Calculated properties

MACE-MPA-0 (machine-learned potential) run on InScAl2N4 (space group I-4m2) finished: lowest zone-centre optic mode frequency (negative when imaginary) = -182.4 1/cm
PET-OMAD-S (machine-learned potential) run on PtAuPb2 (space group Pmma) finished: lowest zone-centre optic mode frequency (negative when imaginary) = 19.44 1/cm
SevenNet-l3i5 (machine-learned potential) run on CoNi3Au3In3 (space group P3m1) finished: lowest zone-centre optic mode frequency (negative when imaginary) = 38.27 1/cm
PET-OMat-S (machine-learned potential) run on HfPd3Si4 (space group Pm) finished: lowest zone-centre optic mode frequency (negative when imaginary) = 72.54 1/cm
PET-MAD-S 1.6 (machine-learned potential) run on ordered Sn0.5Ge1.5Pb3 (space group Imm2) finished: lowest zone-centre optic mode frequency (negative when imaginary) = 17.29 1/cm
LDA run on PuPd3C (space group Pm-3m) finished: lowest zone-centre optic mode frequency (negative when imaginary) = -61.27 1/cm
GGA-PBEsol run on MnV2B4 (space group Immm) finished: lowest zone-centre optic mode frequency (negative when imaginary) = 212.7 1/cm
MACE-MPA-0 (machine-learned potential) run on Ti4WCu3 (space group P4/mmm) finished: lowest zone-centre optic mode frequency (negative when imaginary) = 72.98 1/cm
MACE-MPA-0 (machine-learned potential) run on Cu4Pd3Sn3 (space group P3m1) finished: lowest zone-centre optic mode frequency (negative when imaginary) = 38.51 1/cm
rVV10 run on AlGa3S4Br4 (space group Cm) finished: lowest zone-centre optic mode frequency (negative when imaginary) = 44.48 1/cm
MACE-MPA-0 (machine-learned potential) run on Cs4Au2PBi (space group Amm2) finished: lowest zone-centre optic mode frequency (negative when imaginary) = 19.24 1/cm
GGA-PBEsol run on TaCoIrAl5 (space group Pmm2) finished: lowest zone-centre optic mode frequency (negative when imaginary) = 94.11 1/cm
PET-OMat-S (machine-learned potential) run on Zn2N (space group P42/mnm) finished: lowest zone-centre optic mode frequency (negative when imaginary) = 43.55 1/cm
GAM run on RbTlSc2Se4 (space group P-6m2) finished: lowest zone-centre optic mode frequency (negative when imaginary) = 30.40 1/cm, average electronic part of the relative permittivity = 7.527, orientationally averaged refractive index in the long-wavelength limit = 2.744
MACE-MPA-0 (machine-learned potential) run on WGeO4 (space group P-421m) finished: lowest zone-centre optic mode frequency (negative when imaginary) = 113.0 1/cm
GGA-PBEsol run on NaFe2Sb2 (space group I4/mmm) finished: lowest zone-centre optic mode frequency (negative when imaginary) = 79.75 1/cm